At the rev-vdW-DF2 level, the band of the antisymmetric Si-O stretch of O bonded to La and two Si (mixed with the Si-O stretch of O bonded to La and Si; one mode per cell) at the reacting site before the step La-O-H* + Hf(NMe2)4 → La-O-Hf(NMe2)3* + HNMe2 (earlier: LaCp3 binds at O-H and loses Cp as CpH, then H2O replaces the grafted group's Cp with OH, releasing CpH (twice)) on hydroxylated (101) face of α-cristobalite SiO₂ with 4.9 OH nm⁻² present as single silanols (1.6 nm² supercell) (remark: other bonds also changed, which the equation doesn't show) shows an avg. bond length (stretching bonds) of 1.659 Å. At the PBEsol level, the band of the Si-N stretch of NH bonded to Hf and Si (one mode per cell) at the reacting site after the step N-H* + Hf(NEtMe)4 → N-Hf(NEtMe)3* + HNEtMe on β-Si₃N₄(0001) surface terminated with 6.0 NH₂ and 6.0 NH per nm² (1.5 nm² supercell) (remark: the product may have lower forms) shows an avg. bond length (stretching bonds) of 1.715 Å. According to rev-vdW-DF2, the band of the Hf-O stretch of O bonded to Hf and Mo (mixed with the skeletal bend at Mo bonded to Cl, N and four O; the lower in wavenumber of 2 such; one mode per cell) at the reacting site after the step N-H* + MoO2Cl2 → N-MoO2Cl* + HCl on aminated monoclinic HfO₂(001) with 3.8 bridging NH₂ and 3.8 bridging OH per square nanometre (1.1 nm² supercell) (remark: the product may have lower forms) has an avg. bond length (stretching bonds) of 2.214 Å. According to rev-vdW-DF2, the band of the C-H stretch of CH3 bonded to three Mo (one mode per cell) at the reacting site before the step Me* → CH2* + H* (earlier: Me is adsorbed alone) on bare Mo(110) (1.1 nm² cell) has an avg. bond length (stretching bonds) of 1.120 Å. At the PBEsol level, the band of the S-H stretch of hydrogen-bonded SH2 bonded to Zn (the higher in wavenumber of 2 such; one mode per cell) at the reacting site before the step S-H* + HfCl4 → S-HfCl3* + HCl on zinc-blende ZnS(110), with one H2S for each top Zn, a third of them split into SH and H (1.2 nm² cell) shows an avg. bond length (stretching bonds) of 1.402 Å. At the PBEsol level, the band of the Ga-O stretch of O bonded to Ga and Si (one mode per cell) at the reacting site after the step O-SiH3* + H2O → O-SiH2(OH)* + H2 (earlier: SiH3(NiPr2) binds at O-H and loses NiPr2 as HNiPr2) on amorphous InGaZnO₄ with a surface OH density of 6.9 nm⁻² (1.2 nm² supercell) (remark: one small patch, and a learned potential made the glass; the product may have lower forms) shows an avg. bond length (stretching bonds) of 1.799 Å. According to r2SCAN+rVV10, the band of the O-H stretch of hydrogen-bonded OH bonded to two Al (the higher in wavenumber of 2 such; 3 modes per cell) at the reacting site after the step O-H* + Si(nPr)Cl3 → O-Si(nPr)Cl2* + HCl on hydroxylated alpha-Al₂O₃ (0001) carrying 15.3 × 10¹⁴ bridging OH/cm² (1.4 nm² supercell) (remark: the product may have lower forms) has an avg. bond length (stretching bonds) of 0.961 Å, an axial component of the bond's Cartesian interatomic force constant of 48.0 eV/Å² and a H···Cl/O H-bond length of 2.14 Å. According to r2SCAN+rVV10, the band of the antisymmetric C-H stretch of CH3 bonded to O (2 modes per cell) at the reacting site before the step OMe* + H* → MeOH (earlier: MeOH dissociates at a bond to H) on bare Rh(111) surface (1.0 nm² supercell) has an avg. bond length (stretching bonds) of 1.093 Å and an axial component of the bond's Cartesian interatomic force constant of 29.8 eV/Å². At the r2SCAN+rVV10 level, the band of the O-H stretch of hydrogen-bonded OH bonded to two Zr (3 modes per cell) at the reacting site before the step O-H* + SiMe3(NMe2) → O-SiMe3* + HNMe2 on OH-terminated monoclinic ZrO₂(001) (7.5 bridging OH nm⁻²) (1.1 nm² supercell) shows an avg. bond length (stretching bonds) of 0.976 Å, an axial component of the bond's Cartesian interatomic force constant of 42.8 eV/Å² and a H···O hydrogen-bond length of 2.06 Å. According to r2SCAN+rVV10, the band of the Al-N stretch of NH2 bonded to Al and Hf (mixed with the antisymmetric Al-N stretch of NH bonded to three Al; one mode per cell) at the reacting site after the step N-H* + HfCl4 → N-HfCl3* + HCl on AlN(10-10), with one NH2 on each top Al and one H on each top N (0.9 nm² cell) (remark: the product may have lower forms) has an avg. bond length (stretching bonds) of 1.901 Å. At the PBEsol level, the band of the Si-P stretch of PH2 bonded to Si (mixed with the motion of the slab's own bonds; one mode per cell) at the reacting site after the step PH3(g) → PH2* + H* (at the two atoms of one dimer (bare Si and bare Si)) on clean Si0.75Ge0.25(001)-2×1 (2.4 nm² cell) (remark: the product may have lower forms) shows an avg. bond length (stretching bonds) of 2.272 Å. According to PBEsol, the band of the antisymmetric C-H stretch of CH2 bonded to C and Zn (mixed with the antisymmetric C-H stretch of CH3 bonded to C; one mode per cell) at the reacting site before the step ZnEt* → Zn* + Et* (earlier: ZnEt2 dissociates at its bond to Et) on bare Ru(0001) (1.0 nm² cell) has an avg. bond length (stretching bonds) of 1.105 Å.